A Si atom (bonded to 3 H and N) of intact adsorbed SiH3(NiPr2) on surface of dried amorphous SiO2, with exposed Si atoms under strain and 1.4 free OH per square nanometre (adsorbed at an areal density of 0.69/nm²) was studied in PBEsol ΔSCF on r²SCAN+rVV10 geometries (remark: not checked against measurements; one small patch, and a learned potential made the glass; the surface is metastable, as it has a lower form; at best metastable, as a reacted form is lower), where its Si 2p3/2 binding energy shift relative to Si bonded to 3 H and N in gas-phase SiH3(NiPr2) equals 0.85 eV.
Within ωB97M-V//ωB97X-D3(BJ), the gas-phase dissociative electron attachment e⁻ + Si(iBu)Cl2 → Si(iBu)Cl + Cl⁻ (remark: not checked against measurements) is found to have a thermochemical threshold at 0 K of -0.29 eV.
Within transition-state theory on RPBE//r²SCAN+rVV10, the reaction H(g) + F* → HF(g) (abstraction by a radical) at a surface C atom at a step's edge on otherwise hydrogen-covered (0001) face of 4H-SiC with bilayer steps (H on an adjacent C, 2.62 nm² surface cell) (remark: r2SCAN+rVV10 missed its lab check on barriers; a barrierless path may exist) is found to have a log10 of the number of barrier crossings per second per free site from the gas at 1 Torr, 1100 °C of 3.5, a log10 of the number of barrier crossings per second per free site from the gas at 1 Torr, 1350 °C of 3.9 and a log10 of the number of barrier crossings per second per free site from the gas at 1 Torr, 1600 °C of 4.1.
the reaction SiOC(CH3)(CHC(CH3)(O))* → acac* + Si* on Si-terminated NiSi2(111) (acac: acetylacetonate) was studied in optB88-vdW//rev-vdW-DF2 (remark: not checked against measurements), where its reaction energy E_rxn, non-interacting separate adsorbates equals 0.23 eV.
Ruthenium diffusion via vacancies in cubic titanium carbide (Fm-3m, no. 225) (substitutional on the C site, paired with V_C) was studied in r2SCAN (remark: not checked against measurements), where its impurity–vacancy binding energy (positive if attractive) equals 0.74 eV.
Within harmonic transition-state theory on RPBE//rev-vdW-DF2, the dissociation of adsorbed NO into adsorbed N and O on Al/Sc-terminated Al3Sc(111) is found to have a log10 of the forward rate coefficient in s⁻¹ at 200 °C of 9.7, a log10 of the forward rate coefficient in s⁻¹ at 300 °C of 10.4, a log10 of the forward rate coefficient in s⁻¹ at 400 °C of 10.8 and a log10 of the reverse rate constant in s⁻¹ at 300 °C, per site at unit coverages of -18.4.
the gas-phase dissociative ionization e⁻ + GaH(OH) → GaH⁺ + OH + 2 e⁻ was studied in B2GP-PLYP-D3(BJ)//ωB97X-D3(BJ) (remark: not checked against measurements), where its thermochemical threshold at 0 K equals 11.33 eV.
Within rev-vdW-DF2, cyclo[CH2CH2CH2CH2CH2]* → cyclo[CH2CH2CH2CH2CH]* + H* on C54-type TiSi2(111) with Si termination (remark: not checked against measurements) is found to have a reaction energy E_rxn, non-interacting separate adsorbates of 0.07 eV.